First-principles data

formula; system; method; remark; result
C11b MoSi2 with Mn substituted on Mo sites at the (114)[1-10] symmetric tilt grain boundary; Mo substitutional site, 2.6 Å off the boundary plane, 1 solute/0.81 nm²; r2SCAN; not checked against measurements; segregation energy from a substitutional site in bulk MoSi2 (negative if bound) -0.30 eV
Si-site As at the commensurate MoSi2(110)/TaN(0001) heterointerface, with tetragonal MoSi2 and Ta-terminated TaN of WC type; 1 solute per 0.71 nm², 4:9 surface unit cell match, twist angle 0.1°, TaN strain 2.8% and 2.5%; r2SCAN; "not checked against measurements; an idealized interface, with no sites tried inside the TaN"; segregation energy from a substitutional site in bulk MoSi2 (negative if bound) (most stable site) -0.17 eV